Computed values

With DFT (r2SCAN), we obtain for S-doped GaP (F-43m, 6.25% of P sites substituted, 1.5×10²¹ cm⁻³) (periodically doped with neutral impurities, r2SCAN cell parameters from before doping, excluding SOC) (remark: not checked against measurements) a height of the L valley above the bottom of the conduction band in the pure host of 0.186 eV, a conduction valley shift (EL − Ec)_doped − (EL − Ec)_undoped of -0.007 eV, a Γ-valley offset from the conduction band edge in the undoped material of 0.485 eV and a Δ(EΓ − Ec) of the Γ conduction valley on doping of -0.104 eV. With DFT (r2SCAN), we obtain for a vacancy of N in BN (F-43m) (net spin 0 μB at charge +1 and 1 μB at charge 0) (remark: such values missed their lab check) an energy released on relaxing charge state +1 from the equilibrium geometry of charge state 0 to its own of 1.02 eV, a Huang–Rhys factor S for relaxation in charge state +1 from the geometry of charge state 0 of 12, a ħΩ (charge +1, +1/0 configuration coordinate) of 80 meV, an energy released on relaxing charge state 0 from the equilibrium geometry of charge state +1 to its own of 0.70 eV, a Huang–Rhys factor S for relaxation in charge state 0 from the geometry of charge state +1 of 9.0 and a ħΩ (charge 0, +1/0 configuration coordinate) of 68 meV. With DFT (r2SCAN), we obtain for an In atom (with a share of the trapped electrons; neighbours O at 2.17, 2.25, 2.30, 2.32 and 2.45 Å; nearest metal Zn at 2.79 Å; 3.53 Å from the defect) at interstitial H (charge -1; as a hydroxyl; nearest metals Zn at 2.4 Å, In at 2.6 Å, In at 2.6 Å, In at 2.7 Å and In at 2.9 Å) in amorphous In-Zn oxide (In:Zn = 5:1) (remark: such values missed their lab check, which had only other elements; a learned potential made the glass; metals trap two of the electrons, and in HSE06 such forms are almost never as stable as charge +1; includes a lasting rearrangement of the glass) a ¹¹⁵In quadrupole coupling C_Q (eQV_zz/h) of -301 MHz and an asymmetry ηQ of the quadrupole coupling tensor of 0.05. With LAK on r2SCAN geometries, we obtain for a Ga atom (bonded to 5 O; to 4 O without the defect; 3.80 Å from the defect) at interstitial H (charge -1; as H on metal; nearest metals Zn at 1.6 Å, Zn at 1.7 Å, Zn at 2.9 Å, Zn at 3.1 Å and Zn at 3.2 Å) in a-In–Ga–Zn–O with cation ratio In:Ga:Zn = 1:3:6 (remark: such values missed their lab check; a learned potential made the glass; usually not the lowest form at this charge; includes a lasting rearrangement of the glass) a gallium-71 quadrupolar coupling C_Q of 15.7 MHz. With r2SCAN-D4/SMD//B3LYP-D4, we obtain for the aqueous oxidation of the Si-H bond of Si(SiH3)(OH)2-H (a cluster model of silicon) by H2O2 with F⁻ (3 further explicit waters, etchant at 1 mol/L, its parts already together, multistep oxidation) (remark: this method missed its lab check) a Gibbs free energy of activation ΔG‡ at 25 °C for the greatest climb from the reactants or any previously reached minimum of 84.6 kJ mol⁻¹ and a common logarithm of the transition-state theory (TST) rate per bond per second with 1 molar pre-associated etchant at 25 °C of -2.0. Calculations on P on Si's site next to a vacancy of Si in 3C-SiC (F-43m) (3C polytype, charge -1, spin 1, about Cs symmetry, nucleus: Si with 4 C at 1.83 to 1.91 Å, 3.66 Å from the atom with the most spin, mean of 2 alike) with hybrid DFT (HSE06) (remark: the isotropic part lacks core polarization) yield a smallest-magnitude principal value of the ²⁹Si hyperfine tensor of 10.1 MHz, a median-magnitude eigenvalue of A(²⁹Si) of 11.0 MHz and a largest-magnitude principal value of the ²⁹Si hyperfine tensor of 11.7 MHz. With RPBE//r2SCAN+rVV10, we obtain for the reaction Ti* + 4 F* + SiI4(g) → Ti vacancy + TiF3I(g) + SiFI3(g) at a top Ti atom (originally bonded to 4 O and 2 F) on fluorinated anatase TiO₂(101), with 10.3 F per nm² (surface unit cell of 1.16 nm²) (remark: r2SCAN+rVV10 missed its lab check on which materials etch) an energy of the overall reaction per atom removed of 1.03 eV. Calculations on a Ga atom (bonded to 3 N at 1.97 to 2.02 Å; 1.9 Å from the defect's centre; 3.4 Å into the Al0.25Ga0.75N from the interface at the Ga face (0001) of Al0.25Ga0.75N) at an N vacancy (charge 0; spin moment 1 μB; 4.0 Å into the Al0.25Ga0.75N from the interface at the Ga face (0001) of Al0.25Ga0.75N) in a stack of Al2O3 on Al0.25Ga0.75N(0001) with r2SCAN ΔSCF on HSE06 geometries (remark: atoms' shifts narrowly missed their lab check; one small model of the interface; the glass has partly ordered; the mean of any spin-split line) yield an EB(Ga 2p) − ⟨EB⟩(Ga 2p inside defect-free Al₀.₂₅Ga₀.₇₅N) of -0.30 eV. Calculations on a Zn atom (bonded to 4 O at 1.93 to 2.06 Å) in a-In–Ga–Zn–O with cation ratio In:Ga:Zn = 2:3:1 (undefected host, quenched structure no. 8) with DFT (r2SCAN) (remark: such values missed their lab check; a learned potential made the glass) yield a ⁶⁷Zn NMR quadrupolar coupling parameter C_Q of 19.2 MHz and an asymmetry ηQ of the quadrupole coupling tensor of 0.17. With r2SCAN+rVV10, we obtain for monoclinic (P21/c) HfO2 with Y on 6.25% of the cation sites and V on 6.25% of the cation sites (stress-free, one quasi-random Hf28Y2V2O64 cell) an orientationally averaged static dielectric constant, clamped cell of 19.8, a minimum principal static dielectric constant (clamped, constant strain) of 15.2, an intermediate principal value of the clamped static dielectric tensor of 21.3 and a greatest principal value of the static relative permittivity tensor at zero strain change of 23.0. With r2SCAN with a full core hole, we obtain for an O atom (neighbours Ga at 1.85 Å (which has 4 O), Ga at 1.91 Å (5 O), Ga at 1.97 Å (4 O)) in amorphous In-Ga-O with In:Ga = 1:5 (defect-free, melt-quenched sample 2, broadened by 1 eV, energy scale aligned to the experimental peak of ZnO) (remark: not checked against measurements; a learned potential made the glass) an O K-edge peak absorption cross section (single peak) of 1.38 Mb. Calculations on a substitutional hydrogen impurity at the nitrogen site (HN) in β-silicon nitride (N site at 2c on the 3-fold axis, defect charge -2, H off-site, resembling an interstitial adjacent to a vacancy) with DFT (PBEsol) (remark: rough, as an atom is too loosely held to be harmonic) yield a stretching constant k(H–Si) for the nearest Si among atoms neighboring H or its starting site of 6.4 eV/Å², a longitudinal force constant between H and the 2nd nearest of the Si atoms neighboring it or its starting site of 2.1 eV/Å², a stretching constant k(H–N) for the nearest N among atoms neighboring H or its starting site of 3.2 eV/Å², a longitudinal force constant between H and the 2nd nearest of the N atoms neighboring it or its starting site of 2.9 eV/Å², a H–N stretching force constant for the 3rd nearest N among the neighbors of H and of its initial site of 1.6 eV/Å² and a H–Si stretching force constant for the 3rd nearest Si among the neighbors of H and of its initial site of 1.6 eV/Å². With hybrid DFT (HSE06), we obtain for the zinc–vacancy complex (ZnAl–VO) in sapphire (alumina) (defect charge +2, electron spin 1/2, point symmetry ~C1) a sum of Al atomic spin populations of -0.01 electrons, a sum of O atomic spin populations of 0.90 electrons and a sum of Zn atomic spin populations of 0.12 electrons. Calculations on the tin–vacancy complex (SnIn–VP) in zinc-blende indium phosphide (#216) (charge +1, spin 1/2, about Cs symmetry, nucleus: P with 3 In at 2.57 Å and 1 Sn at 2.61 Å, 4.83 Å from the atom with the most spin) with r2SCAN on HSE06 geometries (remark: this charge is never the stable one) yield a N↑ − N↓ in the atom's Voronoi cell of 0.030 electrons. With HSE06 + one-dimensional multiphonon theory, we obtain for the phosphorus–phosphorus complex (PGe–PGe) in diamond-cubic germanium (overall spin moment 0 μB when the defect charge is +2, 1 μB when it is +1) (remark: the pair isn't bound at some charges; other routes probably dominate; such values missed their lab check badly, and real capture can be far faster) a σp (direct multiphonon, 300 K, q = +1) of 7.2e-23 cm², a σp (direct multiphonon, 150 K, q = +1) of 3e-23 cm², a σp (direct multiphonon, 450 K, q = +1) of 8.8e-23 cm², a hole capture coefficient Cp at 300 K by direct multiphonon capture, initial charge state +1 of 1.3e-15 cm³/s and an apparent activation energy Eσ for hole capture at charge +1, from the cross-section near 300 K of 0.02 eV. Calculations on a C atom (bonded to 2 H and 2 C; one of 2 alike) of intact adsorbed BuNH2 on clean (111) surface of copper (coverage = 1.14/nm2) with r2SCAN ΔSCF on r2SCAN+rVV10 geometries (remark: not checked against measurements) yield an initial-state part of the C 1s shift (relative to C bonded to 2 H and 2 C in gaseous BuNH2, a mean over 2 such atoms, after adding the adsorbate-free surface's work function) of 1.20 eV. Calculations on a V_O–H pair near the monoclinic HfO₂(001)/amorphous SiO₂ heterointerface (d_int = 2.0 Å (in a-SiO₂, from interface #1)) with hybrid DFT (HSE06) (remark: one site in one model) yield a net spin moment, q = +1 of 0.00 Bohr magnetons, a distance from the H atom to its nearest bonded neighbor, Si, in the +1 charge state of 1.462 Å and an IAO partial charge on H (charge state +1) of -0.20 e. Calculations on germanium interstitial migration in zircon (ZrSiO₄) (path: the lowest for long-range travel along one line, charge +4) with DFT (PBEsol) (remark: depends on the cell's size; a rival form or path lies close; not checked against measurements) yield a lowest eigenvalue of the saddle-point elastic dipole tensor relative to the orientation-averaged ground state (positive for lattice expansion) of -9.7 eV, an intermediate principal value of the saddle-point elastic dipole tensor relative to the orientation-averaged ground state (positive = expansive) of -7.3 eV and a maximum eigenvalue of the elastic dipole difference P_saddle − ⟨Pgs⟩, with ⟨ ⟩ the average over orientations (positive = expansive) of 4.7 eV. With r2SCAN-D4/SMD//B3LYP-D4, we obtain for the aqueous cleavage of the Sc-N bond of ScF2(H2O)-NHSc(OH)2(H2O) (a cluster model of ScN) by acid hydrolysis with H3O⁺ (3 further explicit waters, etchant at 1 mol/L, hydrolysis) (remark: this method missed its lab check; includes the metal's uptake of water; the metal may hold too few waters; forms with a further bridge, which can be much lower, were left out) a relative Gibbs energy of the pre-reactive complex (25 °C, separated reactants as zero) of -122.6 kJ mol⁻¹, a TS Gibbs energy relative to the separated reactants at 25 °C (Sc-N breaks, H transfers) of -75.7 kJ mol⁻¹ and a ΔG(separated reactants → product complex) at 25 °C of -173.4 kJ mol⁻¹. With DD-r2SCAN, we obtain for a substitutional magnesium impurity at the gallium site (MgGa) in zinc-blende gallium phosphide (#216) (most stable geometry for each charge state) (remark: not checked against measurements) an elastic dipole P at charge -1, Fermi level at the valence band maximum, with Pij = P δij (positive for expansion of the host) of 4.0 eV. Calculations on the fluorine–scandium complex (FO–ScHf) in monoclinic hafnium oxide (charge +1, spin 1/2, on the O site with 3 Hf at a mean 2.08 Å, about C1 symmetry, nucleus: Sc with 6 O at 2.09 to 2.21 Å and 1 F at 2.19 Å, part of the defect, 2.16 Å from the atom with the most spin) with r2SCAN on HSE06 geometries (remark: not checked against measurements) yield a nuclear quadrupole coupling constant of ⁴⁵Sc of -17.1 MHz. With r2SCAN + harmonic transition-state theory, we obtain for boron interstitial migration in palladium silicide (#189) (fastest diffusion direction, nearly isotropic, p(B₂H₆) = p(H₂) = 1 bar, assuming a dilute solution and no compound formation) (remark: not checked against measurements) a base-10 logarithm of the permeability in atoms per meter per second at 100 °C of -1.7. With DFT (PBEsol), we obtain for ZnO(10-10)-supported Sn_4 (clean surface, wurtzite phase) (non-reacted adsorption configuration) (remark: the same calculation in r2SCAN+rVV10 missed its lab check) a flat-lying to heaped or upright conversion energy of 0.67 eV. Calculations on Sb-substituted 2H-MoTe₂ (P63/mmc, 6.25% of the Te sublattice, 1.6×10²¹ dopants/cm³) (non-SOC calculation, bulk layered phase, ordered array of charge-neutral dopants, undoped lattice constants from r2SCAN+rVV10) with HSE06 on r2SCAN+rVV10 geometries (remark: not checked against measurements; its carriers are neither clearly free nor bound) yield a K conduction valley energy referenced to the CBM in the undoped host of 0.175 eV, a Δ energy of the K conduction valley above the CBM, doped vs. undoped of 0.009 eV and an energy of the K valence-band valley below the valence-band maximum in the undoped host of 0.054 eV. With rev-vdW-DF2, we obtain for an ordered monolayer of the carboxylic acid C8H8O2 (R-COOH → RCOO* + H*, R = benzyl, H* on a surface anion) on pristine (111) face of Cu₂O (grafting density 3.23 molecules/nm², 1 per simulation cell) (remark: a non-stoichiometric surface may be more stable; protons moved, so the layer isn't quite the equation's product; includes a rearrangement of the surface) an average number of bonds between adsorbate and surface, Nb of 1 per molecule and an adsorbate–substrate bond distance r(O–Cu) of 1.86 Å. Calculations on Hf on Al's site in Al4Sb3As (P-43m) (an ordered alloy) with DD-RSH-CAM (remark: a further charge may be stable; this method missed its lab check) yield a maximum stable charge state of 1 e and a q_min (lowest stable charge state) of 0.00 e. With DD-RSH-CAM, we obtain for a substitutional gold impurity at the aluminum site (AuAl) in ordered Ga₀.₇₅Al₀.₂₅P (#215) (alloy with ordered site occupancies) a minimum Au–P interatomic distance in charge state +1 of 2.44 Å, an Au dopant offset from the lattice site at q = +1 of 0.01 Å, a minimum Au–P interatomic distance in charge state 0 of 2.39 Å, an Au dopant offset from the lattice site at q = 0 of 0.15 Å, a minimum Au–P interatomic distance in charge state -1 of 2.41 Å and an Au dopant offset from the lattice site at q = -1 of 0.02 Å. Calculations on gaseous Hf(SiH3)(NMe2)3 (name: tris(dimethylamido)(silyl)hafnium) with G0W0@ωB97X-D3(BJ)//ωB97X-D3(BJ) (remark: not checked against measurements) yield a BE of occupied level 1 (levels counted from the highest, degeneracies grouped) of 8.3 eV, a BE of occupied level 2 (levels counted from the highest, degeneracies grouped) of 8.5 eV, a BE of occupied level 3 (levels counted from the highest, degeneracies grouped) of 8.6 eV, a BE of occupied level 4 (levels counted from the highest, degeneracies grouped) of 11.2 eV, a BE of occupied level 5 (levels counted from the highest, degeneracies grouped) of 11.4 eV and a BE of occupied level 6 (levels counted from the highest, degeneracies grouped) of 13.2 eV. Calculations on the dissociation of adsorbed Si₃H₈ into adsorbed SiH₃SiHSiH₃ and H on PF₃-precovered Ni/Si-terminated NiSi(111) (2.6 PF₃/nm²) (1.16 nm² surface supercell) with r2SCAN+rVV10//rev-vdW-DF2 (remark: the same calculation in rev-vdW-DF2 missed its lab check on clean surfaces' barriers) yield a reverse barrier height, Eb,rev, from products at infinite separation on the surface of 1.65 eV. Calculations on the short-circuited Mo(110)/Pca2_1-Hf₀.₅Zr₀.₅O₂(001)/Mo(110) heterostructure (8 cation planes thick, ordered alloy, bcc Mo strained to fit the film, single domain, polarization counted from cubic fluorite, with Sn in place of all the outermost cations at its top interface, polarized away from the top interface, planes counted from the interface that the polarization points away from) with r2SCAN+rVV10 (remark: not checked against measurements; an interface reacted) yield a layer-resolved out-of-plane cation–anion polar shift (cation layer 2) of 0.21 Å, a layer-resolved out-of-plane cation–anion polar shift (cation layer 3) of 0.24 Å, a layer-resolved out-of-plane cation–anion polar shift (cation layer 4) of 0.24 Å, a layer-resolved out-of-plane cation–anion polar shift (cation layer 5) of 0.24 Å, a layer-resolved out-of-plane cation–anion polar shift (cation layer 6) of 0.24 Å and a layer-resolved out-of-plane cation–anion polar shift (cation layer 7) of 0.23 Å. Calculations on a substitutional vanadium impurity at the silicon site in sinoite (disilicon dinitride oxide) (charge -2, spin 3/2, about C1 symmetry, nucleus: Si with 1 O at 1.63 Å and 3 N at 1.63 to 1.75 Å, 3.06 Å from the atom with the most spin) with hybrid DFT (HSE06) (remark: the isotropic part lacks core polarization) yield a smallest-magnitude principal value of the ²⁹Si hyperfine tensor of -7.93 MHz, a median-magnitude eigenvalue of A(²⁹Si) of -8.97 MHz and a largest-magnitude principal value of the ²⁹Si hyperfine tensor of -9.77 MHz. With transition-state theory on rev-vdW-DF2//r2SCAN+rVV10, we obtain for the reaction Bi(CH3)3(g) → Bi(CH3)2* + CH3* (dissociative adsorption; Bi(CH3)2 goes to the As atom and CH3 to the Ga atom) at two bonded surface atoms (bare Ga and bare As) on clean GaAs(110) (1.35 nm² cell) (remark: r2SCAN+rVV10 missed its lab check on barriers) a lg(r/s⁻¹) per free surface site, gas → TS, 1 Torr, 400 °C of -3.6, a lg(r/s⁻¹) per free surface site, gas → TS, 1 Torr, 550 °C of -2.8, a lg(r/s⁻¹) per free surface site, gas → TS, 1 Torr, 700 °C of -2.3, a base-10 logarithm of the rate constant (s⁻¹) at 400 °C, with the adsorbed state as the initial state of 3.8, a base-10 logarithm of the rate constant (s⁻¹) at 550 °C, with the adsorbed state as the initial state of 5.4 and a base-10 logarithm of the rate constant (s⁻¹) at 700 °C, with the adsorbed state as the initial state of 6.5.